DFT results

* ordered PbS0.2Se0.4Te0.4 [No. 160]: MACE-MPA-0 (machine-learned potential) volume per atom 31.6 Å3/atom
* Na2YBiTe4 [No. 10]: AM05 volume per atom 32.0 Å3/atom
* FeNiZn2 [P4/mmm]: HSE06 volume per atom 12.7 Å3/atom
* Zr3Mo [Immm]: EAM (force field) volume per atom 20.7 Å3/atom
* CoSb2 [No. 140]: AM05 volume per atom 18.6 Å3/atom
* Ca2CdH6 [No. 225]: PBEsol volume per atom 10.7 Å3/atom
* Ga2Al2BAs5 [No. 160], +0.5% biaxial strain in the (10-10) plane: r2SCAN volume per atom 21.2 Å3/atom
* BaMgOS [No. 186]: PBEsol volume per atom 22.0 Å3/atom
* CsKBe2Br6 [Cm]: LDA (remark: doubtful: it relaxed to a cell whose proportions differ from the given one's by over 8%) volume per atom 27.7 Å3/atom
* SrLa2ZrO6 [No. 146]: mBEEF volume per atom 16.1 Å3/atom
* NaBiTe2 [No. 166]: PBEsol volume per atom 32.1 Å3/atom
* Nb4C3N [No. 42]: PBEsol volume per atom 11.1 Å3/atom